Calculated properties

| crystal | symmetry | system | functional | remark | result |
|---|---|---|---|---|---|
| GaN | P6$_3$mc | glide on (10$\bar{1}$0) with slip vector 1/3[$\bar{1}$2$\bar{1}$0], short-spacing cut, adjacent atomic layers separated by 0.92 Å | r2SCAN | not checked against measurements | unstable stacking fault energy (relaxed only along the normal) 3103 mJ/m²; fraction of the slip at the energy's maximum (relaxed only along the normal) 0.5; greatest restoring stress (relaxed only along the normal) 43.97 GPa |
| ZnF2(110) | - | reaction Zn* + F* + Zn(C2H5)2(g) → Zn(C2H5)* + ZnF(C2H5)(g) at a top Zn atom (originally bonded to 5 F), 1.65 nm² cell | ωB97M-V//r²SCAN+rVV10 | not checked against measurements; a state may be metastable | reaction energy of the ligand's uptake 0.88 eV |
| the gas-phase reaction AuMe3(C2Me2) → AuMe3 + butyne | - | C2Me2: 2-butyne, butyne: 2-butyne | a collision-limit estimate on ωB97M(2)//PBE0-D3(BJ) | not checked against measurements | log10 of an upper bound on the high-pressure rate constant in s⁻¹ (200 °C) 8.3; log10 of an upper bound on the high-pressure rate constant in s⁻¹ (300 °C) 10.0; log10 of an upper bound on the high-pressure rate constant in s⁻¹ (400 °C) 11.2 |
| zinc-blende SiC | - | V$_{C}$–N$_{C}$ center, 3C polytype, charge 0, spin 1/2, about Cs symmetry, nucleus: C with 4 Si at 1.87 to 1.89 Å, 1.87 Å from the atom with the most spin, mean of 2 alike | PBEsol on HSE06 geometries | - | isotropic ¹³C hyperfine coupling a 18.6 MHz; axial ¹³C hyperfine coupling b (A∥ = a + 2b) 1.78 MHz; net spin on the atom (in its Voronoi cell) 0.020 electrons |
| HfCp2Cl2 adsorbed on hydroxylated α-Al2O3(0001), with 15.3 bridging OH per nm² | - | coverage 0.73 per nm², intact | rev-vdW-DF2//r²SCAN+rVV10 | not checked against measurements | adsorption energy (negative if bound) -0.86 eV |
| clean Cu(111) surface | - | band of the in-plane vibration of H bonded to three Cu (the higher in wavenumber of 2 such; one mode per cell) at the reacting site after the step aniline → NHPh* + H* (aniline dissociates at a bond to H), A$_{cell}$ = 0.9 nm² | PBEsol | such values missed their lab check in r2SCAN+rVV10; the product may have lower forms | harmonic wavenumber 856 cm-1 |
| HI on the Si-terminated (111) surface of NiSi$_2$ | - | - | rev-vdW-DF2 | this method missed its lab check on binding energies; some starts fell apart, so it may be short-lived | harmonic free energy of adsorption at 10 Pa (200 °C) 0.76 eV; harmonic free energy of adsorption at 10 Pa (300 °C) 0.97 eV; harmonic free energy of adsorption at 10 Pa (400 °C) 1.18 eV |
| Pt substituting for one Al atom at a depth of 4.1 Å in Al/Co-terminated CoAl(110) | - | - | rev-vdW-DF2 | run without spin, though it may be magnetic | height of Pt above the clean surface's top atoms -4.08 Å; displacement of Pt from the lattice site 0.04 Å; distance from Pt to the nearest Co 2.51 Å; distance from Pt to the nearest Al 2.79 Å; Bader charge of Pt -1.21 e; largest displacement of a host atom 0.10 Å |
| a (001) superlattice of rutile TiO2 and ZrO2 | - | 7 and 1 cation planes in turn, stress-free, space group Pmna, the ideal rutile cell's axes a ≤ b | LDA | not checked against measurements; one mode may be slightly unstable | lattice constant a 4.588 Å; lattice constant b 4.588 Å; lattice constant c 2.961 Å; volume per formula unit 31.16 Å³; largest deviation of a cell angle from 90° 0.5 degrees |
| low-density non-crystalline InGaZnO$_4$ (mass density 5.24 g/cm³) | - | O atom (of a hydroxyl; neighbours Zn at 2.01 Å (which has 4 O), In at 2.26 Å (6 O), In at 2.29 Å (3 O); H at 0.972 Å; 0.97 Å from the defect) at interstitial H (charge -1; as a hydroxyl; nearest metals Zn at 2.4 Å, Ga at 2.6 Å, In at 2.6 Å, In at 2.7 Å and Ga at 2.9 Å) | HSE06 on r²SCAN geometries | such values missed their lab check; a learned potential made the glass; metals trap two of the electrons, and in HSE06 such forms are almost never as stable as charge +1 | quadrupole coupling C_Q of ¹⁷O -6.12 MHz; field-gradient asymmetry η 0.44 |
| the aqueous oxidation of the Si-Si bond of SiH3-SiH3 (a cluster model of silicon) by H2O2 with F⁻ | - | 3 further explicit waters, etchant at 1 mol/L, its parts already together, multistep oxidation | ωB97M-V/C-PCM//B3LYP-D4 | this method missed its lab check; the change with temperature is unreliable | log10 of the Eyring rate per bond in s⁻¹ (80 °C, 1 mol/L of preassociated etchant) -2.7 |
| gaseous ClO⁻ | - | singlet, anion of: chlorine monoxide | ωB97X-D3(BJ) | - | O-Cl distance 1.668 Å |